* bare monoclinic HfO2(001), O atom (bonded to Mo) of intact adsorbed MoO2Cl2, coverage 0.95 per nm²: HSE06 ΔSCF on r2SCAN+rVV10 geometries (remark: its lab check passed, but had no case like this; the surface is metastable, as it has a lower form; partly dissociated, with a bond stretched by over 18%; at best metastable, as a reacted form is lower; a bond of the surface opens) core-level O 1s binding energy (from the vacuum level of the adsorbate-free surface, calibrated to one measured line) 536.48 eV, core-level O 1s binding-energy shift (relative to the substrate's own line) 0.44 eV
* amorphous In-Zn-O with In:Zn = 1:1, In atom (neighbours O at 2.11, 2.12, 2.14, 2.15 and 2.16 Å; nearest metal Zn at 3.19 Å; 2.42 Å from the defect) at interstitial H (charge +1; as a hydroxyl; nearest metals Zn at 2.2 Å, Zn at 2.3 Å, In at 2.4 Å, Zn at 2.8 Å and In at 2.9 Å): LAK ΔSCF on r2SCAN geometries (remark: not checked against measurements; a learned potential made the glass; without the cell's charged background, about 0.2 eV higher per unit of positive charge) core-level In 3d binding-energy shift (relative to its element's mean in the defect-free film) 0.03 eV
* low-density amorphous InGaZnO$_{4}$ (5.24 g/cm³), Zn atom (bonded to 4 O at 1.92 to 2.14 Å), defect-free, quenched sample 2: HSE06 on r2SCAN geometries (remark: such values missed their lab check; a learned potential made the glass; the sign means little, as η is near 1) quadrupole coupling C_Q of ⁶⁷Zn -24.9 MHz
* YAG (YAG), interstitial W (W$_{i}$), with the pure elements as reservoirs: rev-vdW-DF2 with HSE06 band edges (remark: a lower state may be missing; an unsure finite-size correction; not checked against measurements) formation energy with Fermi level in mid gap 6.81 eV, most stable charge with Fermi level in mid gap 4 e
* Mo(NH$_{2}$)(CO)$_{3}$ on Mo/N-terminated β-Mo$_{2}$N(001): rev-vdW-DF2 longest C-O bond length within the adsorbate 1.36 Å, Mo-N bond length within the adsorbate 2.23 Å
* gaseous Ir(iPr-amd)(cod), cod: 1,5-cyclooctadiene, iPr-amd: N,N'-diisopropylacetamidinato: ωB97M-V//PBE0-D3(BJ) ground-state spin multiplicity 1
* clean Cu(111), tricarbonyl(2,3-dimethylbutadiene)ruthenium adsorbed on a full inhibitor layer of acetylacetone (enol) (bound by Hacac → C5H7O2* + ½ H2; 2.7 per nm²), less one molecule per cell,, 1.48 nm² cell: transition-state theory on optB88-vdW//r2SCAN+rVV10 (remark: not checked against measurements; the inhibitors move aside, over an unknown barrier; with estimated vibrations) Arrhenius activation energy of molecular desorption (250 °C) 1.03 eV, log10 of the rate constant of molecular desorption in s⁻¹ (150 °C) 6.1, log10 of the rate constant of molecular desorption in s⁻¹ (250 °C) 8.5, log10 of the rate constant of molecular desorption in s⁻¹ (350 °C) 10.1
* hydroxylated α-Al$_{2}$O$_{3}$(0001) (15.3 bridging OH/nm²), band of the symmetric C-H stretch of CH3 bonded to Si (3 modes per cell) at the reacting site after the step O-H* + SiMe3Cl → O-SiMe3* + HCl, 1.4 nm² cell: r2SCAN+rVV10 (remark: the product may have lower forms) mean length of the stretching bonds 1.095 Å, Cartesian force constant between the bond's two atoms (along the bond) 29.8 eV/Å²
* aqueous-phase reaction of NH$_{3}$ with SiH$_{2}$(SiH$_{3}$)-SiH$_{3}$ (Si cluster model) that breaks the Si-Si bond, 3 further explicit waters, etchant at 1 mol/L, direct path with no adduct: r2SCAN-D4/SMD//B3LYP-D4 (remark: this method missed its lab check; the change with temperature is unreliable) log10 of the Eyring rate per bond in s⁻¹ (80 °C, 1 mol/L of etchant) -10.4
* gas-phase reaction SnH2(PH3) → SnH2 + PH3: ωB97M-V//PBE0-D3(BJ) (remark: not checked against measurements) bond dissociation enthalpy at 298 K 58.8 kJ/mol, Gibbs energy of reaction at 298 K and 1 bar 22 kJ/mol, Gibbs energy of reaction at 500 K and 1 bar -3 kJ/mol, Gibbs energy of reaction at 700 K and 1 bar -27 kJ/mol
* clean W(110), reaction MoCl5 → MoCl4* + Cl* at a full inhibitor layer of trimethoxy(phenyl)silane (bound by SiPh(OMe)3 → SiC9H13O3* + ½ H2; 1.3 per nm²), less one molecule per cell,, 1.48 nm² cell: r2SCAN+rVV10 (remark: not checked against measurements; other bonds change too) reaction energy (from the separated reactants to the adsorbed products) -6.88 eV
* O penetration TS at NiSi(111) (Ni/Si-terminated), axes b < a < c, the most weakly bound atom of an adsorbed layer of 5.2 O atoms/nm² (4 per cell), with the others left on the surface, between its most stable site on the surface and that up to 2.15 Å deep: rev-vdW-DF2 (remark: the layer reconstructs the surface, and other reconstructions may be lower; rough, as the saddle is mainly a motion of other atoms; the saddle leads to a state with a displaced host atom) vibrational frequency of O in the fixed host (lower of two modes across the path) 267 cm⁻¹, vibrational frequency of O in the fixed host (higher of two modes across the path) 575 cm⁻¹
* Ni at the (10-12)[1-210] symmetric tilt boundary in hexagonal close-packed Ru, substituting for Ru, 1.46 solute atoms per nm²: LAK + Landauer transport (remark: the same calculation in r2SCAN missed its lab check on pure metals' clean boundaries; may not be converged) specific resistance added to the clean boundary's -0.025 fΩ m², specific resistance 0.525 fΩ m², mean electron reflection probability 47.9 %, Landauer conductance per area 0.9115 ×10¹⁵ S/m²
* gas-phase reaction Ru(cyclo[CHCHCHCHN])(EtCp) + SiH(NH2)3 → RuH(EtCp) + Si(NH2)3(cyclo[NCHCHCHCH]), second reactant: a molecular model of a hydride on nitride; surface modeled: silicon nitride: transition-state theory with Eckart tunneling on PBE0-D3(BJ)//ωB97X-D3(BJ) (remark: not checked against measurements; in ωB97M-V at 300 °C it's limited by the products' separation, so only an upper bound; another of the model's groups binds in the highest saddle, which may lie too low) log10 of the rate constant in cm³ molecule⁻¹ s⁻¹ (100 °C, high-pressure limit) -34.7, log10 of the rate constant in cm³ molecule⁻¹ s⁻¹ (200 °C, high-pressure limit) -29.1, log10 of the rate constant in cm³ molecule⁻¹ s⁻¹ (300 °C, high-pressure limit) -25.4, log10 of the rate constant in cm³ molecule⁻¹ s⁻¹ (400 °C, high-pressure limit) -22.8
* WCl$_{5}$ adsorbed on H-terminated Si(111), with one H on each top Si atom, coverage 0.87 per nm², intact: HSE06-D3//r2SCAN+rVV10 (remark: not checked against measurements) adsorption energy (negative if bound) -0.69 eV
* methylated amorphous SiO2 (a model of SiOCH), with 2.8 Si-CH3 and 1.4 OH per nm², reaction O-H* + Ru(cymene)(chd) → O-Ru(chd)(cymene·H)* (Ru(cymene)(chd) = (1,3-cyclohexadiene)(p-cymene)ruthenium), 1.45 nm² cell, gas at 10 Pa: transition-state theory on r2SCAN+rVV10 (remark: this method missed its lab check on sticking probabilities; a lower path may exist; one patch of a glass that a learned potential made; the product can fall back, so it assumes a further step that takes 1 s; the slab may have a lower form; with estimated vibrations) log10 of the net rate per site in s⁻¹, ignoring competing reactions (150 °C) -15.2, log10 of the net rate per site in s⁻¹, ignoring competing reactions (250 °C) -15.4, log10 of the net rate per site in s⁻¹, ignoring competing reactions (350 °C) -15.6, log10 of the net rate per site in s⁻¹, ignoring competing reactions (450 °C) -15.6
* TiN [Fm-3m], Cu migration by the vacancy mechanism, on N's site, paired with a vacancy of N: optB86b-vdW on r2SCAN geometries (remark: not checked against measurements; activation energies built on it missed their lab check) migration barrier (in all three dimensions) 2.86 eV, top of the highest hop in which the guest moves (above the lowest guest-vacancy pair) 1.97 eV
* Ce-substituted Pca2₁ Hf$_{0.25}$Zr$_{0.75}$O$_{2}$, 6.25% of cation sites, stress-free, one quasi-random Zr23Hf7Ce2O64 cell, single domain, axis 1 the long one and 3 along the polarization as counted from fluorite: r2SCAN+rVV10 (remark: not checked against measurements) elastic constant C44 87 GPa, elastic constant C55 87 GPa, elastic constant C66 123 GPa
* CH$_{3}$C* → CH$_{3}$* + C* on Si-terminated Mo$_{5}$Si$_{3}$(110): harmonic transition-state theory on r2SCAN+rVV10//rev-vdW-DF2 (remark: the same calculation in rev-vdW-DF2 missed its lab check on barriers) log10 of the forward rate constant in s⁻¹ (200 °C) -11.3, log10 of the forward rate constant in s⁻¹ (300 °C) -7.0, log10 of the forward rate constant in s⁻¹ (400 °C) -4.0, log10 of the backward rate constant in s⁻¹ (300 °C, per site at unit coverages) 0.2
* platinum [Fm-3m], Cl trapped at a vacancy, vacancies in equilibrium, under 1 bar each of HCl and H2, if no compound forms: RPBE on rescaled r2SCAN geometries (remark: not checked against measurements; run without spin, though r2SCAN would give the crystal moments) log10 of the solubility in Cl atoms per host atom (100 °C) -54.5, log10 of the solubility in Cl atoms per host atom (400 °C) -31.9, log10 of the solubility in Cl atoms per host atom (800 °C) -21.3
* EtOH adsorbed on bare CoSi2(111), ending in a Si-Co-Si trilayer, coverage 0.91 per nm², intact: r2SCAN+rVV10 shortest bond from adsorbate O to surface Si 1.88 Å, largest change in C-O bond length on adsorption 0.054 Å, largest change in O-H bond length on adsorption 0.013 Å
* aqueous conversion of [ZrBr(OH)3(H2O)2] (distorted octahedral, singlet) to [ZrBr(OH)3(H2O)3] (pentagonal bipyramidal, singlet), balanced by liquid water: LC-ωPBE-D3(BJ)/SMD//B3LYP-D4 with no outer waters (remark: not checked against measurements) standard Gibbs energy change at 25 °C 45.7 kJ/mol
* gas-phase addition MoO2(acac)2 + H2 → MoH(O)(acac)2(OH), acac: acetylacetonate: ωB97M-V//ωB97X-D3(BJ) (remark: not checked against measurements) activation enthalpy at 298 K (from separated reactants, singlet path) 214.8 kJ/mol
* 4H-SiC (P63mc) with Ge on 1.56% of the Si sites (7.6×10²⁰ cm⁻³), periodic array of neutral dopants, site beside 4 C (hexagonal), at the undoped r2SCAN lattice, a competing form, moved to the site beside 4 C (quasi-cubic), site symmetry 3m: r²SCAN (remark: not checked against measurements) energy relative to the preferred form with site symmetry 3m 0.03 eV, mean nearest-neighbor distance of Ge 1.955 Å, shortest nearest-neighbor distance of Ge 1.954 Å, longest nearest-neighbor distance of Ge 1.957 Å, displacement of Ge from the lattice site 0.01 Å